Calculated properties

1. removal of one chlorine atom from an isolated BCl3(OH2) molecule to leave BCl2(OH2): r2SCAN-D4//ωB97X-D3(BJ) (remark: not checked against measurements) bond dissociation energy D_0 4.79 eV
2. amorphous-phase As2Se3, reaction As-Se + H2O → As-OH + H-Se of one molecule with one As-Se bond, at one 2.43 Å bond picked as typical, with the attacked As bonded to 3 Se, and the leaving Se to 2 As at an angle of 98° to the bond: r2SCAN+rVV10 (remark: not checked against measurements; a learned potential made the glass) relative energy ΔE of the reactant complex (free gas + empty glass = 0) -0.30 eV
3. gas-phase reaction Fe(CO)4(PEt3) → Fe(CO)3(PEt3) + CO: a collision-limit estimate on r2SCAN-D4//PBE0-D3(BJ) (remark: not checked against measurements; the functionals disagree widely; a ground state's spin is unsure) log10(k∞,max/s⁻¹) at 200 °C -2.9, log10(k∞,max/s⁻¹) at 300 °C 1.1, log10(k∞,max/s⁻¹) at 400 °C 3.9
4. pristine Cu(111), reaction HfCp(NMe2)3 → Hf(C5H5)(NMe2)2* + NMe2* (HfCp(NMe2)3 = (cyclopentadienyl)tris(dimethylamido)hafnium) at a full inhibitor layer of iodoethane (bound by EtI → C2H5* + I*; 2.7 per nm²), 1.48 nm² cell, gas at 10 Pa: transition-state theory on r2SCAN+rVV10 (remark: not checked against measurements; a structure isn't fully relaxed; from a constrained structure, not a true saddle; the inhibitors move aside, over an unknown barrier; with estimated vibrations) log10(A / s⁻¹) for the reaction from the adsorbed state at 250 °C 9.8, log10 of the forward rate constant from the adsorbed state (s⁻¹) at 250 °C -8.4
5. gaseous Ca(allyl), name: (allyl)calcium: binary-encounter-Bethe (BEB) theory on Hartree-Fock orbitals with an ωB97M-V threshold (remark: not checked against measurements) k_ion (Maxwellian electrons, kBT = 2 eV) 5.1e-15 m³/s, k_ion (Maxwellian electrons, kBT = 3 eV) 1.7e-14 m³/s, k_ion (Maxwellian electrons, kBT = 5 eV) 5.1e-14 m³/s, k_ion (Maxwellian electrons, kBT = 10 eV) 1.5e-13 m³/s
6. zincblende Zn0.67Mg0.33O with 8.33% Be cation substitution, stress-free, one quasi-random Zn28Mg16Be4O48 cell: HSE06 on r2SCAN+rVV10 geometries (remark: not checked against measurements) valence band edge relative to the wurtzite VBM, with levels aligned at the anions -0.04 eV, conduction-band offset relative to the wurtzite phase, aligned at the anions -0.10 eV
7. monoclinic IGZO (space group P2/m, monoclinic), Zn vacancy (V_Zn), Ga and Zn ordered in rows, charge -1, spin 1/2, about Cs symmetry, nucleus: O with 3 In at 2.20 to 2.21 Å, with the most spin: r2SCAN on HSE06 geometries (remark: this charge is never the stable one; in a test radical the isotropic part was over 25% off the all-electron value) ¹⁷O A_iso -80.1 MHz, axial component of the ¹⁷O hyperfine tensor, (A∥ − A_iso)/2 -97.1 MHz
8. bare Mo(110), reaction Et2S → C4H9S* + H* (by C-H scission; Et2S = diethyl sulfide), 1.12 nm² cell: rev-vdW-DF2//r2SCAN+rVV10 (remark: r2SCAN+rVV10 missed its lab check on barriers) activation barrier from the adsorbed state 0.61 eV, energy of the transition state with respect to the separated reactants -1.51 eV
9. pair of neutral Cu and Pt atoms in vacuum, lowest electronic state found, classical scattering by the repulsive part of the potential, Pt striking Cu at rest, by laboratory energy: scalar-relativistic r2SCAN (remark: not checked against measurements) −(1/N)(dE/dx)_n at E = 407 eV 657 eV Å², −(1/N)(dE/dx)_n at E = 1221 eV 1280 eV Å², −(1/N)(dE/dx)_n at E = 4070 eV 2460 eV Å², −(1/N)(dE/dx)_n at E = 12210 eV 4180 eV Å²
10. amorphous Ga-Zn oxide (Ga:Zn = 1:2), Zn atom (bonded to 4 O; 3.66 Å from the defect) at interstitial H (charge +1; as a hydroxyl; nearest metals Zn at 2.5 Å, Zn at 2.7 Å, Zn at 2.8 Å, Ga at 2.8 Å and Ga at 3.1 Å): DFT-r2SCAN (remark: not checked against measurements; a learned potential made the glass; includes a lasting rearrangement of the glass; without the cell's charged background, about 0.2 eV higher per unit of positive charge; with the core hole its sign may differ) initial-state Zn 1s binding energy relative to the average for zinc in the defect-free film -0.60 eV, initial-state Zn 1s core-level binding energy shift relative to the same atom in the defect-free structure -0.09 eV
11. splitting of CHC(C)O* into co-products CCO* and CH* on the (211) face of rhodium: rev-vdW-DF2 (remark: this method missed its lab check) transition-state energy relative to the adsorbed reactant 0.91 eV
12. electron-impact polar dissociation of Ga(OAc) gas to OAc⁻ + Ga⁺: CCSD(T)//ωB97X-D3(BJ) (remark: not checked against measurements) thermochemical reaction threshold ΔE(0 K) 7.49 eV
13. breakup of free CH3CF2CH3⁺ into the CH3⁺ fragment ion and its neutral partner CH3CF2, parent molecule: 2,2-difluoropropane: ωB97M-V//ωB97X-D3(BJ) (remark: not checked against measurements) ΔE_diss(0 K) 2.76 eV
14. beta-silicon nitride (space group P63/m, hexagonal), B-C pair (B_Si–C_N), charge +1, spin 1/2, on the N site with 3 Si at a mean 1.73 Å, about C1 symmetry, nucleus: N with 3 Si at 1.73 to 1.74 Å, 2.77 Å from the atom with the most spin: DFT-HSE06 p contribution to the site's PAW-sphere spin magnetisation 0.028 electrons
15. gaseous 1-methoxy-2-methyl-2-propanol (Hmmp), C atom (bonded to O and 3 C), isolated molecule: RPBE ΔSCF on r2SCAN+rVV10 geometries vacuum-referenced C 1s core-level binding energy calibrated against one experimental peak 291.99 eV, ΔBE(C 1s) vs. gas-phase CH4 (reference C bonded to 4 H) 1.15 eV
16. reaction Rh(CH3CH(CH2)CH3)(CO)2* → Rh(CH3C(CH2)CH3)(CO)2* + H* on Al/Rh-terminated RhAl(110): harmonic transition-state theory on r2SCAN+rVV10//rev-vdW-DF2 (remark: the same calculation in rev-vdW-DF2 missed its lab check on barriers; the barrier may be too low, as DFT didn't follow the whole path) log10 k_fwd (s⁻¹) at 200 °C 11.6, log10 k_fwd (s⁻¹) at 300 °C 11.9, log10 k_fwd (s⁻¹) at 400 °C 12.1, log10 of the reverse rate constant in s⁻¹ at 300 °C, per site at unit coverages 2.5